In4Al2As3Sb3 (P3m1) by vdW-DF2 -> formation energy -0.25 eV per atom
TiPtS3Te (P3m1) by rVV10 -> formation energy -0.83 eV per atom